| compound | symmetry | system | functional | remark | Δρ_⊥/ρ_0 (orbital, averaged over three axes, Bλ = 100 T·nm) [%] | Δρ_⊥/ρ_0 (orbital, averaged over three axes, Bλ = 1000 T·nm) [%] | longitudinal Lorentz-force magnetoresistance Δρ/ρ_0 (three-axis mean, B × mean free path = 100 T nm) [%] | longitudinal Lorentz-force magnetoresistance Δρ/ρ_0 (three-axis mean, B × mean free path = 1000 T nm) [%] |
|---|---|---|---|---|---|---|---|---|
| cubic AgAuCd2 | #225 | r²SCAN geometry | r2SCAN + Boltzmann transport with a constant mean free path | not checked against measurements; the lattice has imaginary phonons at 295 K in one or more functionals | 0.59 | 22 | 0.35 | 12 |
| LiCaSn | P-6m2 | r2SCAN structure | r2SCAN + spin-orbit coupling + Boltzmann transport with a constant mean free path | not checked against measurements | 1.6 | 43 | 0.14 | 1.3 |
| cubic MgIn3 | #221 | r²SCAN geometry | HSE06 + Boltzmann transport with a constant mean free path | not checked against measurements | 1.8 | 43 | 0.81 | 14 |
| orthorhombic BaSi | #63 | r2SCAN-relaxed structure, c < a < b | HSE06 + Boltzmann transport with a constant mean free path | not checked against measurements | 2.7 | 120 | 0.39 | 4.7 |
| orthorhombic Ca7Tl3N2 | #65 | r2SCAN-relaxed structure, c < a < b | PBEsol + Boltzmann transport with a constant mean free path | not checked against measurements | 2.8 | 50 | 0.74 | 7.9 |
| orthorhombic Sc3OsC4 | #71 | relaxed using the r2SCAN functional, a the shortest axis and c the longest | HSE06 + Boltzmann transport with a constant mean free path | not checked against measurements | 0.48 | 28 | 0.076 | 4.3 |
| ε-TaN | #189 | r²SCAN geometry | r2SCAN + Boltzmann transport with a constant mean free path | not checked against measurements | 0.35 | 23 | 0.032 | 1.4 |
| monoclinic Pd5Bi2 | #12 | structure optimized with r2SCAN, axes chosen so that a > c > b | LAK + Boltzmann transport with a constant mean free path | not checked against measurements | 3.8 | 75 | 2.2 | 33 |
| cubic La4CoCd | #216 | r²SCAN geometry | r2SCAN + Boltzmann transport with a constant mean free path | not checked against measurements | 3.7 | 88 | 1.2 | 16 |
| monoclinic Pd5Pb3 | #15 | DFT structure at the r2SCAN level, a axis longest and c shortest | PBEsol + Boltzmann transport with a constant mean free path | not checked against measurements | 6.4 | 140 | 3.7 | 51 |
| cubic Au2HfAl | #225 | r²SCAN geometry | LAK + Boltzmann transport with a constant mean free path | not checked against measurements; the lattice has imaginary phonons at 295 K in one or more functionals | 0.48 | 7.2 | 0.30 | 5.6 |
| hexagonal Re7B3 | #186 | r²SCAN geometry | PBEsol + Boltzmann transport with a constant mean free path | not checked against measurements | 1.9 | 49 | 0.73 | 14 |
| orthorhombic YAu3 | #59 | relaxed using the r2SCAN functional, a the shortest axis and b the longest | r2SCAN + spin-orbit coupling + Boltzmann transport with a constant mean free path | not checked against measurements | 2.6 | 65 | 0.87 | 13 |
| tetragonal LuAu2 | #139 | r²SCAN geometry | r2SCAN + Boltzmann transport with a constant mean free path | not checked against measurements | 0.53 | 19 | 0.26 | 11 |
| B2 MgAg | - | r²SCAN geometry | LAK + Boltzmann transport with a constant mean free path | not checked against measurements | 0.45 | 16 | 0.17 | 6.6 |
| hexagonal Ba3Al5 | #194 | r²SCAN geometry | PBEsol + Boltzmann transport with a constant mean free path | not checked against measurements | 3.0 | 54 | 1.5 | 20 |